a free-standing (001) film of 3 cation layers cut from polar orthorhombic (Pca21) ZrO2, polar axis c, with 2 H2O taken up on each face and 1 × (H⁺ taken off on the positive face and H⁺ added on the negative face) per 27 Å² cell
functional: r²SCAN+rVV10
remark: not checked against measurements
mean bond length of O bound to 3 cations (at the polarization's negative face): 2.11 Å
mean Bader charge of O bound to 3 cations (at the polarization's negative face): -1.32 e
mean bond length of OH bound to 1 cation (at the polarization's negative face): 2.16 Å
mean Bader charge of OH bound to 1 cation (at the polarization's negative face): -0.70 e
mean bond length of OH bound to 2 cations (at the polarization's negative face): 2.20 Å
mean Bader charge of OH bound to 2 cations (at the polarization's negative face): -0.69 e